r²SCAN+U run on Sn3CrBa4O12 (#229) finished: net magnetic moment μ = 0.10 μB per atom
r2SCAN meta-GGA run on RhCrTi2 (#123) finished: electric field gradient V_zz at Ti = -0.30 ×10²¹ V/m², asymmetry parameter η of the Ti EFG tensor = 0.06, size of the Ti NMR quadrupolar coupling C_Q = 1.77 MHz, highest Ti NQR frequency = 0.380 MHz, electric field gradient V_zz at Cr = -2.85 ×10²¹ V/m², asymmetry parameter η of the Cr EFG tensor = 0.00
r2SCAN meta-GGA run on GaZn2SiAs4 (#121) finished: average interband ε₂ between 800 and 2500 nm = 6.2
r²SCAN shifted to the HSE06 gap run on LaBi6O20P4 (#2) finished: long-wavelength refractive index = 2.17, clamped-ion dielectric permittivity ε(∞) = 4.73, refractive index at a wavelength of 589 nm = 2.34, Δn(λ → ∞) = 0.291, birefringence at a wavelength of 589 nm = 0.538, direct absorption onset at α = 1 μm⁻¹ = 1.65 eV
r2SCAN meta-GGA run on Sn3Pd2Sr3 (#12) finished: N(E_F) = 0.51 per eV per atom
r²SCAN shifted to the HSE06 gap run on Cd2P6O17 (#14) finished: direct absorption onset at α = 1 μm⁻¹ = 7.12 eV, calculated absorption onset relative to the band gap = 0.67 eV, direct absorption onset at α = 10 μm⁻¹ = 8.09 eV, α_dir(589 nm) = 0.00 per μm, theoretical maximum power conversion efficiency of a 0.5 μm thick solar cell from direct absorption = 0.0 %
r²SCAN+rVV10 run on NH3 (#198) finished: E_above_hull = 0.0 meV per atom, energy of cohesion = 3.32 eV/atom, D_calc = 0.97 g/cm³ [measured: density = 0.81 g/cm³ (solid, 195 K)]
r²SCAN+rVV10 run on AuPtBa2As2 (#187) finished: ε_2^inter(3 eV) = 5.9, ε_2^inter(5 eV) = 7.2
r²SCAN+rVV10 run on EuNaRb2Br6 (#225) finished: E_above_hull = 55 meV per atom, energy of cohesion = 3.29 eV/atom, D_calc = 3.86 g/cm³
r2SCAN meta-GGA run on tetragonal Ni2BaAs2 (#139) finished: ε_2^inter(3 eV) = 4.6, ε_2^inter(5 eV) = 7.4
r²SCAN+rVV10 run on BiCl3 (#162) finished: effective mass of conduction electrons within the a–b plane = 0.63 m_0, conduction-band effective mass along c = 2.2 m_0
r²SCAN+rVV10 run on Pd2BaSb2 (#11) finished: average Bader volume of Ba = 25.6 Å3, average Bader volume of Pd = 21.9 Å3, average Bader volume of Sb = 25.7 Å3